Simulation summary

Q: What does r2SCAN+rVV10 give for Mo_3 cluster on hydroxylated α-Al2O3(0001) with 15.3 bridging OH groups per nm² (unreacted adsorbed state) (remark: this method missed its lab check; the flat form isn't level)?
A: The energy of the heaped or upright form less the flat-lying form is -0.01 eV.

Task: estimate the PBEsol result for a 3-atom Ag cluster on Si(100)-(2×1):H with one H on each dimer atom (unreacted adsorbed state) (remark: the same calculation in r2SCAN+rVV10 missed its lab check; the flat form isn't level).
Answer: energy of the heaped or upright form less the flat-lying form 0.29 eV

Task: estimate the PBEsol result for Al_5 on clean β-Si3N4(0001) (unreacted adsorbed state) (remark: the same calculation in r2SCAN+rVV10 missed its lab check; the surface is metastable, as it has a lower form).
Answer: energy of the heaped or upright form less the flat-lying form 0.63 eV

Task: estimate the rev-vdW-DF2 result for a 2-atom platinum nucleus on the surface of monolayer MoS2 (unreacted adsorbed state) (remark: the same calculation in r2SCAN+rVV10 missed its lab check).
Answer: energy of the heaped or upright form less the flat-lying form 0.67 eV

Q: What does HSE06+D3(BJ)//r2SCAN+rVV10 give for the clean MgO(100) surface with an adsorbed Ta_4 cluster (unreacted adsorbed state) (remark: the same calculation in r2SCAN+rVV10 missed its lab check)?
A: The energy of the heaped or upright form less the flat-lying form is 0.88 eV.

Q: What does r2SCAN+rVV10 give for a 4-atom titanium nucleus on the clean distorted cubic TaN(100) surface (unreacted adsorbed state) (remark: this method missed its lab check; rests on an intact structure that is metastable against reacting with the surface; the slab's magnetism may be an artefact; a soft, vacancy-free slab, unlike the real crystal)?
A: The energy of the heaped or upright form less the flat-lying form is 2.66 eV.

Task: estimate the r2SCAN+rVV10 result for 6-atom Ir nucleus on a Cu(100) substrate (unreacted adsorbed state) (remark: this method missed its lab check; a larger cell may hold a lower, longer shape).
Answer: energy of the heaped or upright form less the flat-lying form 1.70 eV

Q: What does PBEsol give for the clean GaAs(110) surface with an adsorbed Ag_5 cluster (unreacted adsorbed state) (remark: the same calculation in r2SCAN+rVV10 missed its lab check; the flat form isn't level)?
A: The energy of the heaped or upright form less the flat-lying form is 0.32 eV.

Q: What does HSE06+D3(BJ)//r2SCAN+rVV10 give for a 4-atom Au cluster on a single sheet of h-BN (unreacted adsorbed state) (remark: the same calculation in r2SCAN+rVV10 missed its lab check; the flat form may be barely stable, or a saddle)?
A: The energy of the heaped or upright form less the flat-lying form is -0.48 eV.

Q: What does r2SCAN+rVV10 give for 4-atom Cu nucleus on an Ir(111) substrate (unreacted adsorbed state) (remark: this method missed its lab check)?
A: The energy of the heaped or upright form less the flat-lying form is 0.87 eV.

Task: estimate the PBEsol result for Pd_5 on TiN(111) with the next N plane completely substituted by NH groups (unreacted adsorbed state) (remark: the same calculation in r2SCAN+rVV10 missed its lab check; a lower flat form between the capping groups may have been missed; an idealized termination).
Answer: energy of the heaped or upright form less the flat-lying form -1.65 eV

Task: estimate the RPBE result for 2-atom Ir nucleus on an Ag(111) substrate (unreacted adsorbed state) (remark: the same calculation in r2SCAN+rVV10 missed its lab check).
Answer: energy of the heaped or upright form less the flat-lying form 1.13 eV

Q: What does r2SCAN+rVV10 give for 4-atom Cu nucleus on an Al(111) substrate (unreacted adsorbed state) (remark: this method missed its lab check)?
A: The energy of the heaped or upright form less the flat-lying form is 0.85 eV.

Q: What does HSE06+D3(BJ)//r2SCAN+rVV10 give for the clean GaN(10-10) surface with an adsorbed W_2 cluster (unreacted adsorbed state) (remark: the same calculation in r2SCAN+rVV10 missed its lab check; rests on an intact structure that is metastable against reacting with the surface)?
A: The energy of the heaped or upright form less the flat-lying form is 2.44 eV.

Q: What does PBEsol give for the Al_n cluster (n = 6) adsorbed on a 1T-phase PtSe2 monolayer (unreacted adsorbed state) (remark: the same calculation in r2SCAN+rVV10 missed its lab check; a larger cell may hold a lower, longer shape; rests on an intact structure that is metastable against reacting with the surface)?
A: The energy of the heaped or upright form less the flat-lying form is -0.45 eV.

Q: What does r2SCAN+rVV10 give for 5-atom Co nucleus on a Ru(0001) substrate (unreacted adsorbed state) (remark: this method missed its lab check)?
A: The energy of the heaped or upright form less the flat-lying form is 1.23 eV.